Calculated properties

B2GP-PLYP-D3(BJ)//ωB97X-D3(BJ) run on the gas-phase ion-pair formation e⁻ + WO2(NEt2)2 → WO(NEt2)2⁺ + O⁻ + e⁻ (remark: not checked against measurements) finished: minimum energy thermochemically required for the reaction at 0 K = 12.00 eV
B2GP-PLYP-D3(BJ)//ωB97X-D3(BJ) run on gas-phase dissociative electron attachment e⁻ + Se(NH2)(NHtBu) → Se(NHtBu) + NH2⁻ (remark: not checked against measurements) finished: minimum energy thermochemically required for the reaction at 0 K = 1.49 eV
PBE0-D3(BJ)//ωB97X-D3(BJ) run on gas-phase dissociative ionization e⁻ + La(NH2)(NMe2)2 → La(NH2)(NMe2) + NMe2⁺ (rearranged) + 2 e⁻ (remark: not checked against measurements) finished: minimum energy thermochemically required for the reaction at 0 K = 9.22 eV
r2SCAN-D4//ωB97X-D3(BJ) run on gas-phase dissociative electron attachment e⁻ + TiCl3(dmae) → TiCl2(dmae) + Cl⁻, dmae: 2-dimethylaminoethoxo (remark: not checked against measurements) finished: minimum energy thermochemically required for the reaction at 0 K = 0.34 eV
CCSD(T)//ωB97X-D3(BJ) run on gas-phase electron-impact dissociative ionization e + Ru(CO)3(PH3) → Ru(CO)2(PH3)⁺ + CO + 2e (remark: not checked against measurements; some of this molecule's thresholds have a large triples correction) finished: minimum energy thermochemically required for the reaction at 0 K = 8.69 eV
r2SCAN-D4//ωB97X-D3(BJ) run on process e⁻ + MoF5(hmds)(g) → MoF5(g) + hmds⁺(g, rearranged) + 2 e⁻, hmds: bis(trimethylsilyl)amido (remark: not checked against measurements) finished: minimum energy thermochemically required for the reaction at 0 K = 8.45 eV
PBE0-D3(BJ)//ωB97X-D3(BJ) run on the gas-phase ion-pair formation e⁻ + Sn(hmds)(OH) → Sn(OH)⁺ + hmds⁻ + e⁻, hmds: bis(trimethylsilyl)amido (remark: not checked against measurements) finished: minimum energy thermochemically required for the reaction at 0 K = 7.72 eV
r2SCAN-D4//ωB97X-D3(BJ) run on gas-phase dissociative ionization e⁻ + BPhCl2 → BPhCl⁺ + Cl + 2 e⁻ (remark: not checked against measurements) finished: minimum energy thermochemically required for the reaction at 0 K = 11.52 eV
B2GP-PLYP-D3(BJ)//ωB97X-D3(BJ) run on dissociative electron capture by MgH(NiPr2) in the gas phase giving MgH + NiPr2⁻ (remark: not checked against measurements) finished: minimum energy thermochemically required for the reaction at 0 K = 2.39 eV
r2SCAN-D4//ωB97X-D3(BJ) run on gas-phase dissociative ionization e⁻ + Zr(OMe)4(NHMe2) → Zr(OMe)4⁺ + HNMe2 + 2 e⁻ (remark: not checked against measurements) finished: minimum energy thermochemically required for the reaction at 0 K = 9.36 eV
r2SCAN-D4//ωB97X-D3(BJ) run on the gas-phase dissociative electron attachment e⁻ + WCl5(thf) → WCl4(thf)⁻ + Cl, thf: tetrahydrofuran (remark: not checked against measurements) finished: minimum energy thermochemically required for the reaction at 0 K = 1.34 eV
PBE0-D3(BJ)//ωB97X-D3(BJ) run on gas-phase dissociative electron attachment e⁻ + Cu(nacnac)(PF3) → Cu(nacnac) + PF3⁻, nacnac: N,N'-dimethyl-2,4-pentanediiminato (remark: not checked against measurements) finished: minimum energy thermochemically required for the reaction at 0 K = 1.53 eV